Computed values

Q: What does r²SCAN+rVV10 give for monoclinic InRhRuSb4 in P2_1/c?
A: The formation energy is -0.3 eV per atom.

Q: What does DFT (r2SCAN) give for orthorhombic GaSi5 in Imm2?
A: The formation energy is 0.1 eV per atom.

Q: What does r²SCAN+rVV10 give for monoclinic CrIr2O7 in P2_1?
A: The formation energy is -1.2 eV per atom.

Task: estimate the r²SCAN+D4 result for La4SbO4I in P-1.
Answer: formation energy -3.2 eV per atom

Task: estimate the DFT (r2SCAN) result for orthorhombic InSb4ScSr3 in Pmn2_1.
Answer: formation energy -1.0 eV per atom

Task: estimate the DFT (r2SCAN) result for LiMnP in Pbam.
Answer: formation energy -0.7 eV per atom

Q: What does DFT (r2SCAN) give for ScGe3N5 in P21/m?
A: The formation energy is -0.6 eV per atom.

Q: What does r²SCAN+rVV10 give for Fe3Zn3As4 in P-4m2?
A: The formation energy is 0.0 eV per atom.